Calculated properties

1. Ag3TiF7 (No. 160): r2SCAN+rVV10 computed smallest direct gap 1.986 eV
2. Hf4AlC2As (No. 187), on the lattice of Hf4SnC2As: GGA-PBEsol resistivity from phonons at 300 K (in the basal plane) 21.30 μΩ cm, resistivity from phonons at 300 K (along c) 63.15 μΩ cm, electron-phonon coupling constant λ 0.400, electrons' mean free path at 300 K 5.802 nm
3. KPSSe2 (No. 71): GGA-PBEsol formation energy -0.55 eV/atom
4. Ge2Sn (No. 141): GGA-PBEsol volume 26.6 Å³/atom
5. KZnHgGaSe4 (No. 82): mBJ electron effective mass 0.24 m_e
6. V5Pt (No. 65): PBEsol+DMFT largest lasting moment of a d shell in the paramagnet 0.222 μB, largest instantaneous moment of a d shell 1.931 μB, mass enhancement of the quasiparticles 1.277
7. CsErS2 (R-3m), +2.4% biaxial strain in the (0001) plane, other dimensions held: GGA-PBEsol magnetic moment 0.75 μB/atom
8. AlNb2GaSb2 (No. 115): HSE06 (remark: without LO-TO splitting) highest zone-center phonon 305 cm-1
9. SnSTe (No. 216): r²SCAN volume 29.3 Å³/atom
10. AgZn2Ga (No. 160): HISS lowest optical phonon at the zone centre (negative if imaginary) 61.06 cm⁻¹
11. K2MgH3F (Immm), -1% biaxial strain in the (001) plane: DD-PBE0 computed smallest direct gap 6.747 eV
12. FePdCu2 (P4mm), +2% uniaxial strain along [100]: LDA magnetic moment 0.75 μB/atom
13. Mg3Hf2TiZr3Pd3 (No. 35): r²SCAN mean distance from Ti to its 13 nearest neighbours 3.019 Å
14. ZrIn2Ga (No. 123): TPSS density of states within about 0.2 eV of the Fermi level 0.397 states/eV per atom, mean Fermi velocity 6.488 10⁵ m/s
15. Pt2PdAl (No. 69): SOGGA density of states within about 0.4 eV of the Fermi level 0.565 states/eV per atom
16. Mg3CuGa2Al3 (P-62m): WC density of states within about 0.2 eV of the Fermi level 0.307 states/eV per atom